Task: estimate the ωB97M-V//ωB97X-D3(BJ) result for gaseous BCl2(NMe3) (name: dichloro(trimethylamine)boron).
Answer: B 2s share of the extra electron's orbital in the fragmented anion 43 %, B 2p share of the extra electron's orbital in the fragmented anion 27 %, Cl 3p share of the extra electron's orbital in the fragmented anion 20 %, share of the extra electron's orbital in the fragmented anion that lies outside the free atoms' occupied shells 10 % and root-mean-square radius of the extra electron's orbital in the fragmented anion 1.8 Å